CuPt (Pm-3m, #221) by GGA-PBE → density of states N(E) averaged over approximately EF ± 0.2 eV 1.037 states/eV per atom, mean magnitude of the group velocity on the Fermi surface 3.099 10⁵ m/s, total-energy difference E − E_Cmmm -0.77 meV per atom